Within r2SCAN, rhombohedral VNb₄ZrN₆ in R3, No. 146 is found to have a cell parameter a of 5.154 Å and a unit-cell parameter c of 16.51 Å. A B-for-O substitution (site 1 of 2) in 6H-FeBaO₃ (on 1 of 18 sublattice sites) was studied in r2SCAN, where its cell parameter a equals 5.728 Å, its unit-cell parameter c equals 14.47 Å, its ⟨d⟩ from the doped site to its 2 NNs equals 1.322 Å and its relative variation of the volume per atom equals 10.08 %.